First-principles data

Ca2 Rh1 Zn3 (P6₃/mmc, no. 194), (10-10) slab, 4.6 Å thin film
functional: r2SCAN
density of states N(E) averaged over approximately E_F ± 0.2 eV: 0.668 states/eV per atom

Mo1 Ru2 (P6₃/mmc, no. 194), (0001) slab, 6.5 Å thin film
functional: WC
density of states N(E) averaged over approximately E_F ± 0.2 eV: 1.481 states/eV per atom

Co3 Ru2 (C2/m, no. 12), (100) slab, 3.6 Å thin film
functional: r2SCAN+rVV10
density of states N(E) averaged over approximately E_F ± 0.2 eV: 1.003 states/eV per atom
spin polarization near the Fermi level: -41.43 %
maximum site-projected spin moment: 2.114 μ_B

V2Ni3 (Cmcm)
functional: PBEsol+SOC
density of states N(E) averaged over approximately E_F ± 0.2 eV: 1.100 states/eV per atom
maximum site-projected spin moment: 0.464 μ_B
largest orbital moment magnitude on any atom: 0.011 μ_B

Al1 Ni5 Pt6 (C2/m, no. 12), (100) slab, 6.5 Å thin film
functional: HSE06
density of states N(E) averaged over approximately E_F ± 0.2 eV: 0.311 states/eV per atom
spin polarization near the Fermi level: 4.52 %
maximum site-projected spin moment: 1.346 μ_B

LaNbPO (P4/nmm), (100) surface, 8.0 Å film
functional: MS0
density of states N(E) averaged over approximately E_F ± 0.2 eV: 0.526 states/eV per atom

Mn1 Ta2 (I4/mmm, no. 139), (001) slab, 14.5 Å thin film
functional: HSE06
density of states N(E) averaged over approximately E_F ± 0.2 eV: 0.498 states/eV per atom

Au1 Pd2 Zr1 (I4/mmm, no. 139)
functional: SCAN+rVV10
density of states N(E) averaged over approximately E_F ± 0.2 eV: 0.314 states/eV per atom
⟨v_F⟩: 6.119 10⁵ m/s